{"formula": "GeTi₃O₈", "sg": "#10", "xc": "DFT-PBEsol", "ρ_calc [g/cm³]": 4.681, "average nearest-neighbor distance ⟨dNN⟩ [Å]": 1.924, "lattice parameter a [Å]": 4.566, "lattice constant b [Å]": 2.926, "lattice constant c [Å]": 9.141, "angle between the a and c axes of the conventional cell [°]": 90.22}
{"formula": "Al₂Ga₂P₃As", "sg": "#6", "case": "(100) biaxial strain, ε = +1.2%", "xc": "DFT-PBEsol", "direction-averaged hole mass mh (harmonic mean) [m₀]": 0.278, "strain energy Es [meV/atom]": 3.259, "mean biaxial stress (tension positive) [GPa]": 2.127}